Computed values

C-doped InP (F-43m, 6.1×10²⁰ cm⁻³, 3.12% of In sites substituted), periodic array of neutral dopants, at the undoped r2SCAN+rVV10 lattice, site symmetry 3m, no spin-orbit coupling / LAK on r²SCAN geometries (remark: not checked against measurements; another form is close in energy, and other methods may prefer it) / theoretical mean energy of the majority-spin C p level in the gap (above the valence band edge) 0.35 eV / theoretical bottom of the majority-spin C p level in the gap (above the valence band edge) 0.30 eV / theoretical top of the majority-spin C p level in the gap (above the valence band edge) 0.37 eV / electron filling of the majority-spin carbon p level in the bandgap 100 % / share on C of the majority-spin C p level in the gap 28 %